AlBeMn4V2 [P4/nmm, no. 129] / DFT-r2SCAN / magnetic moment 1.01 μB per atom
Lu3O4Cl [R-3m, no. 166] / DFT-HSE06 / magnetic moment 0.00 μB per atom
CuMnSI [P4/nmm] / DFT-PBE / magnetic moment 0.00 μB per atom
Cs2NaInF6 [Fm-3m] / PBE0 / magnetic moment 0.00 μB per atom
PdHgS2 [Pnnm, no. 58] / r²SCAN+rVV10 / magnetic moment 0.00 μB per atom
V5Mn2Sn [I4/mmm] / DFT-r2SCAN / magnetic moment 0.07 μB per atom
CuRbO [I4/mmm, no. 139] / DFT-PBE / magnetic moment 0.00 μB per atom
TiPbTeO6 [P312, no. 149] / DFT-r2SCAN / magnetic moment 0.00 μB per atom
U5ON4 [P-1] / DFT-r2SCAN / magnetic moment 0.00 μB per atom
TiCl3 [Pm-3m] / rev-vdW-DF2 (remark: the magnetic order is undecided) / magnetic moment 0.25 μB per atom
Bi3Ga2Na3 [Cmcm, no. 63] / r²SCAN+rVV10 / magnetic moment 0.00 μB per atom
Ni2USi3 [I4/mmm, no. 139] / DFT-r2SCAN / magnetic moment 0.00 μB per atom
LiBH4 [Fdd2, no. 43] / DFT-HSE06 / magnetic moment 0.00 μB per atom
Hf4Sc2O11 [P1, no. 1] / DFT-PBE / magnetic moment 0.00 μB per atom
ZrU2P3 [I4/mmm, no. 139] / DFT-PBE / magnetic moment 0.00 μB per atom
Ga3Lu [Pm-3m, no. 221] / DFT-r2SCAN / magnetic moment 0.00 μB per atom
VMgAc2O6 [R-3, no. 148] / r²SCAN+U / magnetic moment 0.10 μB per atom
HfFeSi2 [Immm] / DFT-r2SCAN (remark: the magnetic order is undecided) / magnetic moment 0.14 μB per atom
Ni7B3 [P6_3mc, no. 186] / DFT-PBEsol / magnetic moment 0.00 μB per atom
Cs2NaCoC6N6 [Fm-3m, no. 225] / DFT-r2SCAN / magnetic moment 0.00 μB per atom
VRb2Cl4F2 [C2/m, no. 12] / r²SCAN+rVV10 / magnetic moment 0.00 μB per atom
Nb2SbN2 [I4/mmm, no. 139] / r²SCAN+rVV10 / magnetic moment 0.00 μB per atom
BiLuO2Cl2 [Pmma, no. 51] / r²SCAN+rVV10 / magnetic moment 0.00 μB per atom
BiPtCa [F-43m, no. 216] / DFT-r2SCAN / magnetic moment 0.00 μB per atom
CuAsSe2 [Cm] / r²SCAN+rVV10 / magnetic moment 0.00 μB per atom
Mn2PrSi2 [I4/mmm, no. 139] / DFT-PBE (remark: 4f moments left out) / magnetic moment 0.00 μB per atom
PtNiF6 [P-31c, no. 163] / DFT-PBE / magnetic moment 0.00 μB per atom [measured: PtNiF6 (phase not stated): saturation moment per atom 0.138 μB (4.2 K)]
NiCrO4 [Cmcm] / DFT-r2SCAN / magnetic moment 0.00 μB per atom
AgTl2SbS4 [Cc, no. 9] / r²SCAN+rVV10 / magnetic moment 0.00 μB per atom
VNbK2F6 [I4/m, no. 87] / DFT-PBE / magnetic moment 0.00 μB per atom
SCl5PO [P-1, no. 2] / r²SCAN+rVV10 / magnetic moment 0.00 μB per atom
Sc2BiSe3I3 [P2_1/m, no. 11] / r²SCAN+rVV10 / magnetic moment 0.00 μB per atom